Computed values

DFT (r2SCAN) run on niobium monocarbide in Fm-3m, no. 225, Cl in an interstitial position (Cl_{i}), minimum-energy configuration, Cl_C plus kicked-out C, Cl coordination 6 Nb + 6 C, off-lattice host C finished: minimum Cl-Nb distance = 2.45 Å, minimum Cl-C distance = 2.52 Å, off-centre distance of chlorine from the closest ideal carbon site (vacated) = 0.22 Å